DFT results

DFT-PBEsol run on BaB2HfO6 [R-3] finished: bulk elastic modulus = 98 GPa